Computed values

| compound | symmetry | case | functional | remark | result |
|---|---|---|---|---|---|
| BaSrIr4CuSb3 | I212121, No. 24 | - | PET-OMat-S (machine-learned potential) | - | transverse speed of sound in a polycrystal 1.864 km/s; elastic Debye temperature 222.9 K |
| indium gallium arsenide In3Ga5As8 | P1, No. 1 | - | HSE06 | - | calculated widest gap near the Fermi level 0.823 eV; calculated gap between filled and empty levels 0.823 eV |
| Ti4GaC2S | P-6m2, No. 187 | - | r²SCAN+D3(BJ)-ATM | - | volume 12.9 Å³/atom |
| (10-10)-oriented intermetallic Cu3Al surface | P63/mmc, No. 194 | 8.9 Å thick layer | EAM (force field) | - | surface energy 1.34 J/m2 |
| intermetallic SrIrZn2 | R-3m, No. 166 | - | PET-OMAD-S (machine-learned potential) | - | formation energy -0.27 eV/atom |
| VP2O7 | P1, No. 1 | neutral vacancy on the O sublattice (site 1 of 4), simulation box of 40 atoms | HSE06 | - | calculated widest gap near the Fermi level 3.306 eV; calculated gap between filled and empty levels 3.306 eV; net spin moment of the cell 6 μB; largest spin moment on one atom 1.550 μB |
| Ag5Cu4 | P31m | - | PET-OMat-S (machine-learned potential) | - | elastic constant C44 22.89 GPa; Poisson's ratio (Hill average) 0.393 |
| potassium zinc hydride K3ZnH5 | I4/mcm, No. 140 | - | PET-OMAD-S (machine-learned potential) | - | formation energy -0.26 eV/atom |
| cesium rubidium yttrium selenide CsRbY2Se4 | P-6m2, No. 187 | - | HSE06 | - | calculated smallest direct gap 3.607 eV |
| CuAg2InP2O8 | C2/m, No. 12 | - | HSE06 | - | mean distance from Ag to its 2 nearest neighbours 2.470 Å; mean distance from Cu to its 2 nearest neighbours 1.883 Å |
| Ti8Si2C3N3 | P-3m1 | - | LDA | doubtful: it includes the strain energy of another functional's geometry | formation energy -1.41 eV/atom |
| intermetallic Ag3Cu2InSn2 | Pm, No. 6 | Cd replacing Ag (next to 2 Ag, 4 Cu, 2 In and 3 Sn), 1 of 12 replaced | PET-OMat-S (machine-learned potential) | - | substitution energy 0.12 eV |